{"formula": "GaAl7N8", "sg": "Cm", "case": "Cr on Al's site, an ordered alloy, on the 4b site with 4 N neighbours at a mean 1.89 Å", "xc": "DD-RSH-CAM", "remark": "less sure for a partly filled d or f shell; this method missed its lab check", "ε(+/0) − Ev [eV]": 2.39, "Ec − ε(+/0) [eV]": 3.60, "ε(0/-) − Ev [eV]": 4.01, "Ec − ε(0/-) [eV]": 1.97}
{"formula": "ordered Hf0.5Zr0.5O2", "sg": "P-1", "case": "O-site C, chemically ordered alloy, 2i lattice site, neighbour shell of 1 Hf, 2 Zr and 1 O with mean radius 2.20 Å", "xc": "r²SCAN with HSE06 band edges", "remark": "an unsure finite-size correction; the host's gap may be too narrow", "ε(6+/4+) − Ev [eV]": 2.05, "Ec − ε(6+/4+) [eV]": 3.33, "ε(4+/3+) − Ev [eV]": 2.30, "Ec − ε(4+/3+) [eV]": 3.07}
{"formula": "substrate-free 1L h-BN with one adsorbed B atom", "xc": "rev-vdW-DF2", "remark": "such values missed their lab check", "ε(+/0) − Ev [eV]": 1.26, "(+1/0) transition level referenced to vacuum [eV]": -4.71, "ε(0/-) − Ev [eV]": 3.42, "(0/-1) transition level referenced to vacuum [eV]": -2.55}
{"formula": "4H-SiC", "sg": "P63mc", "case": "interstitial Rh, net spin 2 μB at charge +1 and 1 μB at charge 0, in a metastable form at charge +1", "xc": "hybrid DFT (HSE06)", "ε(+/0) − Ev [eV]": 0.84, "Ec − ε(+/0) [eV]": 2.30}
{"formula": "wurtzite gallium nitride", "sg": "P63mc", "case": "Au at an interstitial site, global-minimum configuration found for each charge state", "xc": "hybrid DFT (HSE06)", "remark": "not checked against measurements", "ε(2+/+) − Ev [eV]": 0.04, "pressure coefficient of ε(+2/+1) − EV [meV/GPa]": -11, "pressure coefficient of the (+2/+1) transition level relative to the conduction band, as depth below the CBM [meV/GPa]": 49}
{"formula": "a vacancy of Se beside a vacancy of Se across the layer in free-standing monolayer 1T-SnSe2", "xc": "dielectric-dependent range-separated hybrid r²SCAN", "remark": "such values missed their lab check", "ε(2+/+) − Ev [eV]": 0.57, "Ec − ε(2+/+) [eV]": 1.79, "(+2/+1) transition level referenced to vacuum [eV]": -6.48, "ε(+/0) − Ev [eV]": 1.16, "Ec − ε(+/0) [eV]": 1.20, "(+1/0) transition level referenced to vacuum [eV]": -5.88}
{"formula": "ferroelectric orthorhombic hafnium oxide", "case": "Ru at an interstitial site", "xc": "DD-RSH-CAM", "remark": "a lower state may be missing; less sure for a partly filled d or f shell; this method missed its lab check", "ε(4+/3+) − Ev [eV]": 1.44, "Ec − ε(4+/3+) [eV]": 5.67, "ε(3+/2+) − Ev [eV]": 2.40, "Ec − ε(3+/2+) [eV]": 4.70, "ε(0/2-) − Ev [eV]": 5.60, "Ec − ε(0/2-) [eV]": 1.50}
{"formula": "amorphous Si3N4 with one added Co atom", "case": "averaged over cells with only the lowest-energy site of each counted", "xc": "DFT (r2SCAN)", "remark": "not checked against measurements; a learned potential made the glass; the guest binds to a flaw of the glass in some cells", "ε(2+/+) − Ev [eV]": 0.75, "ε(+/0) − Ev [eV]": 1.52, "ε(0/-) − Ev [eV]": 2.05}
{"formula": "SH substituting for Se in freestanding monolayer 2H-WSe2", "xc": "dielectric-dependent range-separated hybrid r²SCAN", "remark": "such values missed their lab check", "ε(+/0) − Ev [eV]": 1.52, "Ec − ε(+/0) [eV]": 1.05, "(+1/0) transition level referenced to vacuum [eV]": -4.24, "ε(0/-) − Ev [eV]": 2.46, "Ec − ε(0/-) [eV]": 0.12, "(0/-1) transition level referenced to vacuum [eV]": -3.31}
{"formula": "α-quartz silica", "sg": "P3221", "case": "N at an interstitial site, spin magnetic moments of 0 and 1 μB in charge states -1 and -2, respectively, metastable in charge state -1", "xc": "hybrid DFT (HSE06)", "remark": "one charge is never the lowest (negative U)", "ε(-/2-) − Ev [eV]": 6.30, "Ec − ε(-/2-) [eV]": 1.52}
{"formula": "diamond cubic Si", "sg": "Fd-3m", "case": "S on Si's site next to interstitial Ni, net spin 0 μB at charge +2 and 1 μB at charge +1", "xc": "hybrid DFT (HSE06)", "ε(2+/+) − Ev [eV]": 0.48, "Ec − ε(2+/+) [eV]": 0.66}
{"formula": "cubic gallium arsenide", "case": "Ga-site Ta", "xc": "r²SCAN with HSE06 band edges", "remark": "spin-orbit coupling matters here, and is left out; less sure for a partly filled d or f shell", "ε(+/0) − Ev [eV]": 0.54, "Ec − ε(+/0) [eV]": 0.82}
{"formula": "cubic indium oxide", "case": "defect pair of a vacancy on the O sublattice and a vacancy on the O sublattice, global-minimum configuration found for each charge state", "xc": "hybrid DFT (HSE06)", "remark": "the pair may not be bound; its two charges lie on unlike sites or axes; not checked against measurements", "ε(4+/2+) − Ev [eV]": 1.51}
{"formula": "rutile titanium dioxide", "sg": "P42/mnm", "case": "Pt at an interstitial site", "xc": "G₀W₀@r²SCAN + r²SCAN relaxation energies", "remark": "a lower state may be missing; spin-orbit coupling matters here, and is left out; less sure for a partly filled d or f shell; the host's gap is unsure; not converged with the cell's size; not checked against measurements", "ε(4+/2+) − Ev [eV]": 2.18}
{"formula": "Cd_i in CDO (SiCOH), CH3/Si = 2/3", "case": "averaged over cells with only the lowest-energy site of each counted", "xc": "DFT (r2SCAN)", "remark": "not checked against measurements; the glass is a bond-switching model", "ε(2+/+) − Ev [eV]": 1.70, "ε(+/0) − Ev [eV]": 2.11}
{"formula": "beta-silicon nitride", "case": "N-site Sb, 3-fold Si-coordinated N site, mean distance 1.74 Å, total magnetic moment 1 μB for q = -1 and 0 μB for q = -2, metastable configuration for q = -2", "xc": "hybrid DFT (HSE06)", "remark": "it has rearranged away from the named sites; one charge is never the lowest (negative U)", "ε(-/2-) − Ev [eV]": 4.55, "Ec − ε(-/2-) [eV]": 1.22}
{"formula": "tetragonal PbTiO3", "sg": "P4mm", "case": "Ru on Pb's site", "xc": "r²SCAN with HSE06 band edges", "remark": "less sure for a partly filled d or f shell; the host's gap is unsure", "ε(4+/+) − Ev [eV]": 0.68, "Ec − ε(4+/+) [eV]": 2.38, "ε(+/0) − Ev [eV]": 1.49, "Ec − ε(+/0) [eV]": 1.56}
{"formula": "an adatom of Sb on free-standing monolayer 2H-WS2", "xc": "r²SCAN+rVV10 with spin–orbit coupling", "remark": "such values missed their lab check", "ε(+/0) − Ev [eV]": 0.20, "Ec − ε(+/0) [eV]": 1.51, "(+1/0) transition level referenced to vacuum [eV]": -5.52, "ε(0/-) − Ev [eV]": 1.93, "Ec − ε(0/-) [eV]": -0.22, "(0/-1) transition level referenced to vacuum [eV]": -3.79}
{"formula": "Cl on As's site in free-standing monolayer arsenene (buckled honeycomb)", "xc": "r²SCAN+rVV10 with spin–orbit coupling", "remark": "depends on the cell's size; the same atoms are lower as another defect; such values missed their lab check", "ε(+/0) − Ev [eV]": -0.34, "Ec − ε(+/0) [eV]": 2.14, "(+1/0) transition level referenced to vacuum [eV]": -5.89}
{"formula": "A-type lanthanum oxide", "case": "defect pair of O-site N and a vacancy on the O sublattice, global-minimum configuration found for each charge state", "xc": "hybrid DFT (HSE06)", "remark": "its two charges lie on unlike sites or axes; not checked against measurements", "ε(+/0) − Ev [eV]": 3.85, "pressure coefficient of ε(+1/0) − EV [meV/GPa]": 16, "pressure coefficient of the (+1/0) transition level relative to the conduction band, as depth below the CBM [meV/GPa]": -11}
{"formula": "substrate-free 1L 2H-MoSe2 with one H adatom", "xc": "rev-vdW-DF2", "remark": "the same atoms are lower as another defect; such values missed their lab check", "ε(+/0) − Ev [eV]": 0.63, "Ec − ε(+/0) [eV]": 0.87, "(+1/0) transition level referenced to vacuum [eV]": -4.91, "ε(0/-) − Ev [eV]": 1.30, "Ec − ε(0/-) [eV]": 0.19, "(0/-1) transition level referenced to vacuum [eV]": -4.23}
{"formula": "substrate-free 1L-GaSe with one adsorbed Ti atom", "xc": "r²SCAN+rVV10", "remark": "the same atoms are lower as another defect; such values missed their lab check", "ε(+/0) − Ev [eV]": 0.69, "Ec − ε(+/0) [eV]": 1.90, "(+1/0) transition level referenced to vacuum [eV]": -5.39, "ε(0/-) − Ev [eV]": 2.05, "Ec − ε(0/-) [eV]": 0.54, "(0/-1) transition level referenced to vacuum [eV]": -4.03}
{"formula": "a vacancy of Sn in free-standing monolayer 1T-SnS2", "xc": "dielectric-dependent range-separated hybrid r²SCAN", "remark": "a charge is only barely stable; such values missed their lab check", "ε(-/2-) − Ev [eV]": 2.94, "Ec − ε(-/2-) [eV]": 0.64, "(-1/-2) transition level referenced to vacuum [eV]": -5.08}
{"formula": "diamond-cubic Ge", "sg": "Fd-3m", "case": "Sr on Ge's site", "xc": "DD-RSH-CAM", "remark": "an unsure finite-size correction; not converged with the cell's size; spin-orbit coupling matters here, and is left out; a charge may not be stable; this method missed its lab check", "ε(0/-) − Ev [eV]": 0.19, "Ec − ε(0/-) [eV]": 0.52, "ε(-/2-) − Ev [eV]": 0.33, "Ec − ε(-/2-) [eV]": 0.38}